First-principles data

Task: estimate the hybrid DFT (HSE06) result for the (100) surface of Ca2CuF8 (C2/m) (4.4 Å film).
Answer: EA 6.03 eV

Q: What does DFT (r2SCAN) give for NiIr₄W₅(110) surface (P4/mmm) (d_slab = 5.8 Å)?
A: The work function Φ is 4.70 eV.